Calculated properties

crystal & symmetry & system & theory & energy of occupied surface states above the valence band maximum [eV] & unoccupied surface-state position below the conduction band edge [eV] & mean in-plane tensile surface stress [N/m] \\
\hline
BaZn(CO$_{3}$)F$_{2}$ & #176 & (10$\bar{1}$0) slab, outermost layer a half-occupied layer of Ba, subsurface O & r2SCAN & 0.80 & 0.37 & 0.1 \\
BaSr2ZnO4 & Cmcm & (001) surface, ending in half a plane of BaZnO over O & r2SCAN & 0.26 & 0.39 & 0.2 \\
GdCuO$_{2}$ & #166 & (01$\bar{1}$5) slab, outermost layer a half-occupied layer of Cu, subsurface GdO$_{2}$ & r2SCAN & 0.15 & 0.87 & 1.0 \\
double perovskite Sr$_{2}$GdSbO$_{6}$ & - & (10$\bar{1}$) slab, outermost layer O, subsurface O and O & r2SCAN & 0.39 & 1.25 & 1.4 \\